| Formula | Space group | System | Method | Remark | ΔE_sub [eV] |
|---|---|---|---|---|---|
| CaV2O4 | Cmcm | Cd substituting for V, 1 in 12 | mBEEF | doubtful: it includes the strain energy of another functional's geometry | 3.12 |
| paratellurite (tellurium dioxide) | - | P on the Te site, substituted fraction x = 1/8 | PBEsol | - | -1.84 |
| rutile vanadium dioxide | - | Pb on the vanadium site, substituted fraction x = 1/8 | LDA | doubtful: it includes the strain energy of another functional's geometry | 5.43 |
| MnCo2Si | P4/mmm | Al on the Si site, substituted fraction x = 1/8 | MACE-MPA-0 (machine-learned potential) | - | 0.12 |
| Sc2PdCuAl4 | Amm2 | Nb on the Sc site (next to 10 Al and 3 Cu), substituted fraction x = 1/8 | LDA | doubtful: it includes the strain energy of another functional's geometry | 1.24 |
| Ti2In5 | P4/mbm | Ta on the Ti site, substituted fraction x = 1/8 | r2SCAN | - | 0.73 |
| RhPd6Ni | P4/mmm | Co substituting for Rh, 1 in 4 | r2SCAN | doubtful | -0.33 |
| Zr2TiGeO8 | Cmmm | S on the O site (next to 1 Ge and 2 Zr), substituted fraction x = 1/32 | HSE06 | - | 4.74 |
| orthorhombic barium indate | - | Ge on the In site (6-fold site), substituted fraction x = 1/8 | r2SCAN+D3(BJ)-ATM | - | 0.99 |
| Ru2Al3 | I4/mmm | Au substituting for Al (next to 6 Al and 8 Ru), 1 in 15 | HSE06 | doubtful: it includes the strain energy of another functional's geometry | 2.89 |
| thortveitite-type scandium pyrogermanate | - | B on the Ge site, substituted fraction x = 1/6 | r2SCAN | - | 0.96 |
| Sc4Pt2NiZn | R-3m | Zr on the Sc site (14-fold site), substituted fraction x = 1/16 | r2SCAN+SOC | - | 0.52 |